First-principles data

- gas-phase reaction Ga(iPr)3 → Ga(iPr)2 + iPr: PBE0-D3(BJ) r(Ga-C), leaving ligand, reactant geometry 1.987 Å, total Wiberg-Mayer bond order to the leaving ligand 0.83, inverse compliance constant of the breaking bond 206 N/m, sum of Bader atomic charges over the leaving ligand in the reactant -0.42 e, electronic dissociation energy with fragments kept at their geometries in the reactant 309 kJ/mol
- gas-phase reaction GaMe2(CH2tBu) → GaMe2 + CH2tBu: PBE0-D3(BJ) r(Ga-C), leaving ligand, reactant geometry 1.973 Å, total Wiberg-Mayer bond order to the leaving ligand 0.87, inverse compliance constant of the breaking bond 217 N/m, sum of Bader atomic charges over the leaving ligand in the reactant -0.42 e, electronic dissociation energy with fragments kept at their geometries in the reactant 342 kJ/mol
- the gas-phase reaction GaPhCl2 → GaCl2 + Ph: PBE0-D3(BJ) r(Ga-C), leaving ligand, reactant geometry 1.916 Å, total Wiberg-Mayer bond order to the leaving ligand 0.88, inverse compliance constant of the breaking bond 273 N/m, sum of Bader atomic charges over the leaving ligand in the reactant -0.31 e, electronic dissociation energy with fragments kept at their geometries in the reactant 366 kJ/mol
- gas-phase reaction GaMe2Cl → GaMeCl + Me: PBE0-D3(BJ) r(Ga-C), leaving ligand, reactant geometry 1.942 Å, total Wiberg-Mayer bond order to the leaving ligand 0.88, inverse compliance constant of the breaking bond 244 N/m, sum of Bader atomic charges over the leaving ligand in the reactant -0.37 e, electronic dissociation energy with fragments kept at their geometries in the reactant 353 kJ/mol